First-principles data

Crystal & Case & Method & Result \\
\hline
third transition state in the aqueous cleavage of the Si-N bond of Si(CH3)(NH2)2-NHSiH3 (a cluster model of SiCN) by two HF & 3 further explicit waters, etchant at 1 mol/L, its parts already together, associative path; at this point: Si-F forms & ωB97M-V/SMD//B3LYP-D4 & WBI of the Si–N bond to the leaving group 0.75; intrinsic atomic orbital (IAO) charge on the Si center 1.72 e; IAO charge on the leaving N -1.20 e; Wiberg bond order (WBO) of the forming silicon–fluorine bond 0.09 \\
first intermediate of F⁻ attack on the Si-N bond of the silicon nitride cluster model Si(NH$_2$)$_2$(OH)-NHSiH$_3$ in aqueous solution & 1 further explicit water, etchant at 1 mol/L, associative path; at this point: adduct & ωB97M-V/SMD//B3LYP-D4 & WBI of the Si–N bond to the leaving group 0.72; intrinsic atomic orbital (IAO) charge on the Si center 1.78 e; IAO charge on the leaving N -1.18 e; Wiberg bond order (WBO) of the new silicon–fluorine bond 0.41 \\
first transition state in aqueous cleavage of the Si-N bond of Si(NH$_2$)(OH)$_2$-N(SiH$_3$)$_2$ (cluster model of silicon nitride) by H$_3$PO$_4$ with H$_3$O⁺ & 3 further explicit waters, etchant at 1 mol/L, its parts already together, associative path; at this point: Si-O forms & ωB97M-V/SMD//B3LYP-D4 & WBI of the Si–N bond to the leaving group 0.78; intrinsic atomic orbital (IAO) charge on the Si center 1.83 e; IAO charge on the leaving N -1.33 e; Wiberg bond order (WBO) of the forming silicon–oxygen bond 0.18 \\
second intermediate formed during Si–N scission of SiF$_3$-NHSiH$_3$ (Si3N4 cluster model) by aqueous H$_3$PO$_4$ & 4 further explicit waters, etchant at 1 mol/L, associative path; at this point: adduct & ωB97M-V/SMD//B3LYP-D4 & WBI of the Si–N bond to the leaving group 0.48; intrinsic atomic orbital (IAO) charge on the Si center 2.01 e; IAO charge on the leaving N -0.96 e; Wiberg bond order (WBO) of the new silicon–oxygen bond 0.65 \\
third intermediate in the aqueous cleavage of the Si-N bond of Si(OH)F2-NHSiH3 (a cluster model of silicon nitride) by HO2⁻ (keeping its O-O bond) & 3 further explicit waters, etchant at 1 mol/L, associative path; at this point: adduct & ωB97M-V/SMD//B3LYP-D4 & WBI of the Si–N bond to the leaving group 0.36; intrinsic atomic orbital (IAO) charge on the Si center 1.90 e; IAO charge on the leaving N -0.94 e \\
the first intermediate in the aqueous cleavage of the Si-N bond of SiF2-NH in the ring SiF2NH(SiH2NH)3 (a cluster model of silicon nitride) by HF & 3 further explicit waters, etchant at 1 mol/L, associative path; at this point: adduct & ωB97M-V/SMD//B3LYP-D4 & WBI of the Si–N bond to the leaving group 0.74; intrinsic atomic orbital (IAO) charge on the Si center 1.91 e; IAO charge on the leaving N -1.19 e \\
TS1 of aqueous Si-N scission by HF$_2$⁻ (silicon nitride modeled as the cluster SiF$_3$-NHSiH$_3$) & 4 further explicit waters, etchant at 1 mol/L, associative path; at this point: Si-F forms and H transfer & ωB97M-V/SMD//B3LYP-D4 & WBI of the Si–N bond to the leaving group 0.84; intrinsic atomic orbital (IAO) charge on the Si center 2.03 e; IAO charge on the leaving N -1.21 e; Wiberg bond order (WBO) of the forming silicon–fluorine bond 0.15 \\
the first intermediate in the aqueous cleavage of the Si-N bond of Si(NH2)3-NH2 (a cluster model of silicon nitride) by F⁻ & 1 further explicit water, etchant at 1 mol/L, associative path; at this point: adduct & ωB97M-V/SMD//B3LYP-D4 & WBI of the Si–N bond to the leaving group 0.57; intrinsic atomic orbital (IAO) charge on the Si center 1.73 e; IAO charge on the leaving N -1.00 e; Wiberg bond order (WBO) of the new silicon–fluorine bond 0.41 \\
first intermediate in the aqueous cleavage of the Si-N bond of SiCl(OH)2-NHSiH3 (a cluster model of nitride with leftover Cl) by F⁻ with NH4⁺ & 3 further explicit waters, etchant at 1 mol/L, its parts already together, associative path; at this point: adduct & ωB97M-V/SMD//B3LYP-D4 & WBI of the Si–N bond to the leaving group 0.74; intrinsic atomic orbital (IAO) charge on the Si center 1.80 e; IAO charge on the leaving N -1.19 e; Wiberg bond order (WBO) of the new silicon–fluorine bond 0.49 \\
fourth transition state in the aqueous cleavage of the Si-N bond of Si(NH$_2$)(OH)$_2$-N(SiH$_3$)$_2$ (a cluster model of silicon nitride) by water (helped by NH$_3$) & 3 further explicit waters, etchant at 1 mol/L, associative path; at this point: Si-N breaks and H transfer & ωB97M-V/SMD//B3LYP-D4 & WBI of the Si–N bond to the leaving group 0.37; intrinsic atomic orbital (IAO) charge on the Si center 1.81 e; IAO charge on the leaving N -1.10 e \\
second intermediate in the aqueous cleavage of the Si-N bond of Si(NH2)2(OH)-N(SiH3)2 (a cluster model of silicon nitride) by HF with H3PO4 & 3 further explicit waters, etchant at 1 mol/L, its parts already together, associative path; at this point: adduct & ωB97M-V/SMD//B3LYP-D4 & WBI of the Si–N bond to the leaving group 0.69; intrinsic atomic orbital (IAO) charge on the Si center 1.79 e; IAO charge on the leaving N -1.34 e \\
transition state 4 for OH⁻-mediated Si-N bond scission in Si(NH$_2$)$_2$(OH)-NHSiH$_3$, a cluster model of SiN_x, in aqueous solution & 4 further explicit waters, etchant at 1 mol/L, associative path; at this point: H transfer & ωB97M-V/SMD//B3LYP-D4 & WBI of the Si–N bond to the leaving group 0.38; intrinsic atomic orbital (IAO) charge on the Si center 1.76 e; IAO charge on the leaving N -0.95 e \\
Si(OH)$_3$-NHSi(NH$_2$)$_3$ cluster (model of Si3N4) at the intermediate of aqueous Si-N bond cleavage by H$_3$PO$_4$ & 3 further explicit waters, etchant at 1 mol/L, associative path; at this point: adduct & ωB97M-V/SMD//B3LYP-D4 & WBI of the Si–N bond to the leaving group 0.34; intrinsic atomic orbital (IAO) charge on the Si center 1.85 e; IAO charge on the leaving N -0.96 e \\
first intermediate in the aqueous cleavage of the Si-N bond of Si(OH)3-NHSi(OH)3 (a cluster model of silicon nitride) by HO2⁻ (keeping its O-O bond) & 3 further explicit waters, etchant at 1 mol/L, associative path; at this point: adduct & ωB97M-V/SMD//B3LYP-D4 & WBI of the Si–N bond to the leaving group 0.72; intrinsic atomic orbital (IAO) charge on the Si center 1.82 e; IAO charge on the leaving N -1.21 e \\
the second transition state in the aqueous cleavage of the Si-N bond of Si(NH2)2(OH)-NHSiH3 (a cluster model of silicon nitride) by HF2⁻ & 4 further explicit waters, etchant at 1 mol/L, associative path; at this point: H transfer & ωB97M-V/SMD//B3LYP-D4 & WBI of the Si–N bond to the leaving group 0.58; intrinsic atomic orbital (IAO) charge on the Si center 1.82 e; IAO charge on the leaving N -1.04 e \\
intermediate in the aqueous cleavage of the Si-N bond of Si(OH)3-NHSi(OH)3 (a cluster model of silicon nitride) by HF with HCl & 3 further explicit waters, etchant at 1 mol/L, its parts already together, associative path; at this point: adduct & ωB97M-V/SMD//B3LYP-D4 & WBI of the Si–N bond to the leaving group 0.42; intrinsic atomic orbital (IAO) charge on the Si center 1.91 e; IAO charge on the leaving N -0.97 e; Wiberg bond order (WBO) of the new silicon–fluorine bond 0.52 \\